a free-standing (-111) film of 6 cation layers cut from monoclinic (P21/c) Hf0.5Zr0.5O2, Hf and Zr in alternate planes, bare, doped with 1 La for Hf and 1 F for O per 44 Å² cell, dopants in the middle layers
functional: r2SCAN on r2SCAN+rVV10 geometries
remark: not checked against measurements
energy of solution of La from hexagonal La₂O₃ and HF, releasing monoclinic HfO₂ and H₂O: 0.143 eV per La
absolute change in vacuum-level offset upon doping: 0.37 eV

unsupported (010) nanosheet comprising 6 cationic layers of orthorhombic Pca21-HfO₂, polar axis c, 2×1 cell, bare, doped with 1 La for Hf and 1 interstitial H per 53 Å² cell, dopants in the outermost cation layer at the face with the higher vacuum level before doping
functional: LDA on r2SCAN+rVV10 geometries
remark: not checked against measurements
solution energy relative to hexagonal La₂O₃, H₂O and monoclinic HfO₂: -2.475 eV per La
vacuum-level shift on doping at the face where the level was initially higher minus that at the face where it was initially lower: -1.88 eV